DFT results

[r2SCAN meta-GGA] LaNi3Ir2 in Cmmm, No. 65, Mössbauer signal from 193Ir nuclei: Mössbauer quadrupole splitting of iridium = -3.63 mm/s, principal component of the electric field gradient at the iridium site = -22.8 ×10²¹ V/m², Ir-site field-gradient asymmetry parameter = 0.44
[r2SCAN meta-GGA] SrIrAl2 in R-3m, No. 166: principal component of the electric field gradient at the iridium site = 11.9 ×10²¹ V/m², Ir-site field-gradient asymmetry parameter = 0.00
[HSE06+SOC] Ba5Bi2OTe in P4/mmm, No. 123: intrinsic S at T = 300 K (DOS scattering model) = 161 μV/K, intrinsic S at T = 600 K (DOS scattering model) = 118 μV/K, intrinsic S at T = 900 K (DOS scattering model) = 114 μV/K
[r2SCAN meta-GGA] Yb4Rh7As6 in Im-3m, No. 229: magnetization = 0.066 T
[r2SCAN meta-GGA] Mg3Au2Zn2P4 in P-3m1, No. 164, Mössbauer signal from 197Au nuclei: Mössbauer quadrupole splitting of gold = 5.22 mm/s, principal component of the electric field gradient at the gold site = 49.2 ×10²¹ V/m², Au-site field-gradient asymmetry parameter = 0.00
[r2SCAN+rVV10] NaIrCl4 in C2/m, 193Ir Mössbauer spectrum: Mössbauer quadrupole splitting of iridium = -3.45 mm/s, principal component of the electric field gradient at the iridium site = -22.2 ×10²¹ V/m², Ir-site field-gradient asymmetry parameter = 0.23
[r2SCAN+rVV10] ordered Ba0.25Sr0.75Cu in P3m1, No. 156: C14 = 0.1 GPa
[r2SCAN+SOC] ZnS in P63mc, holes: S (900 K, doping 1e+18 cm⁻³) = 733 μV/K, S (900 K, doping 1e+21 cm⁻³) = 156 μV/K